Calculated properties

r2SCAN shifted to the HSE06 gap run on Sr₂AlRuO₆ (No. 225) finished: direct-transition absorption coefficient α(589 nm) = 0.017 per μm, ideal PCE at 0.5 μm absorber thickness (direct transitions only) = 8.9 %
r²SCAN run on MgAuGa₂ (No. 63) finished: elastic tensor component C11 = 135 GPa, elastic tensor component C12 = 45.5 GPa, elastic tensor component C13 = 83.5 GPa, elastic tensor component C22 = 162 GPa, elastic tensor component C23 = 69.2 GPa, elastic tensor component C33 = 92.5 GPa
r2SCAN+rVV10 run on BiPtTe (No. 31) finished: real part of the relative permittivity at 633 nm = 3.5, dielectric loss factor ε″ at 633 nm wavelength = 25
r²SCAN run on CaRu2Ge2 (Fddd) finished: d_NN(Ru–Ge) = 2.37 Å, d_NN(Ca–Ge) = 3.25 Å
r²SCAN run on MnFe₄B₂P (No. 140) finished: ε_2 at 3 eV excluding the intraband (Drude) term = 11, ε_2 at 5 eV excluding the intraband (Drude) term = 8.8
r²SCAN run on Ti2WIn (P4/mmm) finished: principal EFG component V_zz at the In site = -5.57 ×10²¹ V/m², electric field gradient asymmetry η at the indium nucleus = 0.00, absolute value of eQV_zz/h at the indium nucleus = 104 MHz, position of the highest-frequency peak in the indium NQR spectrum = 17.3 MHz
r²SCAN run on CaMg3Rh2 (P6/mmm) finished: average volume of calcium atoms by Bader partitioning = 15.3 Å³, average volume of magnesium atoms by Bader partitioning = 7.8 Å³, average volume of rhodium atoms by Bader partitioning = 40.2 Å³
r2SCAN+rVV10 run on Fr3K(TeO3)2 (P-3m1) finished: electron density-of-states effective mass = 2.7 m_e, CB effective density of states at 300 K = 1.1e+20 cm⁻³, ΔE to next CB = 0.00 eV, m_h = 4.1 m_e, hole density-of-states effective mass = 14 m_e, valence band effective density of states N_v at 300 K = 1.4e+21 cm⁻³